Simulation summary

formula & space group & system & functional & remark & result & experimental value \\
\hline
BaZnGa$_{3}$ & I4mm & - & r²SCAN+SOC & - & E$_{f}$ -0.4 eV per atom & - \\
Ta3W2Ru & P4/mmm & - & LDA & doubtful: it includes the strain energy of another functional's geometry & E$_{f}$ -0.2 eV per atom & - \\
MgMnC$_{2}$O$_{6}$ & R$\bar{3}$ & - & PET-OMat-S (machine-learned potential) & - & average volume per atom 10 Å³/atom & - \\
CoPt$_{7}$ & Fm$\bar{3}$m & - & SOGGA & - & incompressibility 290 GPa & - \\
CsNaAg$_{2}$Se$_{2}$ & P$\bar{3}$m1 & - & HSE & - & average volume per atom 27 Å³/atom & - \\
Cd$_{2}$BeSeTe$_{2}$ & P3m1 & - & revTPSS & - & CBM effective mass 0.11 m_e & - \\
SrZrSO$_{6}$ & P312 & applied [11$\bar{2}$0]–[0001] shear of +3.6% & r²SCAN+D3(BJ)-ATM & - & lowest optical phonon frequency at Γ (imaginary shown as negative) 41.75 cm-1; mean electronic dielectric constant ε$_{∞}$ 3.484; zero-frequency electronic refractive index (directional average) 1.867 & - \\
Nb$_{4}$VCN$_{4}$ & P$\bar{6}$m2 & - & HSE & - & lowest optical phonon frequency at Γ (imaginary shown as negative) 108.7 cm-1 & - \\
monoclinic CaGe$_{2}$O$_{5}$ & - & ε_[010] = -1%, uniaxial & AM05 & - & calculated E$_{g}$ 2.9 eV & - \\
Sn$_{4}$GeSi$_{3}$ & Cm & - & GGA-PBEsol & - & E$_{f}$ 0.1 eV per atom & - \\
rutile VO$_{2}$ & - & +2% uniaxial deformation along [110], cell otherwise fixed & GGA-PBEsol & without LO-TO splitting & highest optical phonon frequency at Γ 673 cm-1 & unstrained VO2 (low-temperature phase, P21/c): highest zone-centre phonon 710 cm⁻¹ (infrared-active, E perpendicular to a_m, infrared spectroscopy) \\
Mg2Zn3CdSe4Te2 & Cm & - & GGA-PBEsol & - & longitudinal sound speed in the polycrystalline material 3.894 km s⁻¹; transverse acoustic velocity v$_{T}$ in polycrystalline form 1.928 km s⁻¹; Debye characteristic temperature from elastic data 216.1 K & - \\